Calculated properties

| compound | space group | system | functional | remark | substitution energy [eV] |
|---|---|---|---|---|---|
| anti-ThCr2Si2-type La2BiO2 | - | S incorporated on the O sublattice, 1-in-10 replacement | AM05 | doubtful: it includes the strain energy of another functional's geometry | 4.25 |
| hexagonal Ga2S3 | - | Sb incorporated on the Ga sublattice (site 1 of 2), 1-in-12 replacement | MACE-MPA-0 (machine-learned potential) | - | 1.85 |
| SrLa2Bi9 | P4/mmm | Ge substituting for Bi (site 2 of 4), 1 in 18 | DFT-PBEsol | - | 0.46 |
| MoO3-II | P21/m, no. 11 | Co incorporated on the Mo sublattice, 1-in-8 replacement | DFT-r2SCAN | doubtful: it includes the strain energy of another functional's geometry | 7.53 |
| alpha-Pt2Si | - | Mg incorporated on the Si sublattice, 1-in-8 replacement | DFT-r2SCAN | - | 0.49 |
| MgYCu2 | Fm-3m, no. 225 | Ti incorporated on the Y sublattice, 1-in-8 replacement | DFT-PBEsol | - | 0.35 |
| CsRbTe | P4/nmm, no. 129 | Se incorporated on the Te sublattice, 1-in-8 replacement | DFT-r2SCAN | - | -0.07 |
| ordered CdS0.25Se0.75 | Pmm2, no. 25 | As incorporated on the S sublattice, 1-in-4 replacement | vdW-DF2 | doubtful: it includes the strain energy of another functional's geometry | 2.16 |
| Ba2Y2Ge2O | I4/mmm, no. 139 | S incorporated on the O sublattice, 1-in-5 replacement | DFT-r2SCAN | doubtful | 2.82 |
| Ge2Si5C | Amm2, no. 38 | O incorporated on the C sublattice, 1-in-4 replacement | SevenNet-0 (machine-learned potential) | - | -2.78 |
| Rb2KTeH | P4/mmm, no. 123 | As incorporated on the Te sublattice, 1-in-8 replacement | r2SCAN+D4 | - | 2.87 |
| SrLaGa2 | P-1 | In substituting for Ga (8-fold site), 1 in 16 | PET-MAD-S 1.6 (machine-learned potential) | - | 0.05 |
| C11b Ti2Pd | - | Rh incorporated on the Ti sublattice, 1-in-18 replacement | DFT-r2SCAN | - | -0.05 |
| KAg2AlF6 | R-3 | Ca substituting for K, 1 in 4 | optB88-vdW | doubtful: it includes the strain energy of another functional's geometry | -2.05 |
| Na2NiH4 | I4/mmm, no. 139 | Zn incorporated on the Ni sublattice, 1-in-9 replacement | DFT-r2SCAN | - | 0.74 |
| zinc-blende BeSe | F-43m, no. 216 | Au incorporated on the Be sublattice, 1-in-27 replacement | DFT-PBEsol | doubtful | 2.98 |
| Ca2Ir4InGe3 | C222, no. 21 | Co incorporated on the Ir sublattice (site 1 of 3), 1-in-12 replacement | DFT-PBEsol | - | 0.61 |
| ordered In0.2Ga0.2Al0.6P | P1, no. 1 | Cd incorporated on the Al sublattice (site 2 of 3), 1-in-12 replacement | DFT (LDA) | doubtful: it includes the strain energy of another functional's geometry | 1.97 |
| ZrNi3Ge2 | P63/mmc | Hf substituting for Zr, 1 in 6 | r2SCAN+SOC | - | 0.35 |
| HfGe3O8 | C2/m | Si substituting for Ge (site 2 of 2), 1 in 9 | DFT-r2SCAN | - | -2.90 |
| Sr2CaAu | Cmcm, no. 63 | Na incorporated on the Ca sublattice, 1-in-6 replacement | DFT-PBEsol | - | 0.36 |
| Ba4GeP | P4/mmm | Cl substituting for P, 1 in 4 | AM05 | doubtful: it includes the strain energy of another functional's geometry | -0.57 |
| Bi3InSe6 | Cmc21, no. 36 | Sn incorporated on the In sublattice, 1-in-4 replacement | r2SCAN+D3(BJ)-ATM | - | 1.12 |
| Ba2YMoO6 | Fm-3m, no. 225 | W incorporated on the Mo sublattice, 1-in-4 replacement | DFT-r2SCAN | doubtful | -0.76 |
| Pd2B | Pnnm, no. 58 | Ag incorporated on the Pd sublattice, 1-in-16 replacement | MACE-MPA-0 (machine-learned potential) | - | 1.30 |
| ordered LaPd2Sn1.5Ge0.5 | C222, no. 21 | Zn incorporated on the Sn sublattice (4-fold site), 1-in-9 replacement | r2SCAN+D3(BJ) | doubtful: it includes the strain energy of another functional's geometry | 0.24 |
| SnZnCrSe4 | Imma, no. 74 | Ge incorporated on the Sn sublattice, 1-in-4 replacement | DFT-PBEsol | - | 0.14 |
| Pb8Sn2Se5Te5 | P1 | S substituting for Te (site 2 of 5), 1 in 10 | PET-MAD-S 1.6 (machine-learned potential) | - | -0.15 |
| Co2AlSi2 | P-3m1, no. 164 | Ti incorporated on the Al sublattice, 1-in-6 replacement | DFT-PBEsol | - | 0.04 |
| CuHgSeBr | Pmma | Al substituting for Hg (site 2 of 2), 1 in 8 | r2SCAN+D3(BJ) | - | -0.40 |
| Pb2CdS3 | P-3m1 | Br substituting for S (next to 3 Cd and 3 Pb), 1 in 27 | AM05 | doubtful: it includes the strain energy of another functional's geometry | 0.17 |
| Hf2Ti3Al2C3 | R-3m, no. 166 | Ta incorporated on the Ti sublattice (3-fold site), 1-in-12 replacement | SG4 | doubtful: it includes the strain energy of another functional's geometry | 0.04 |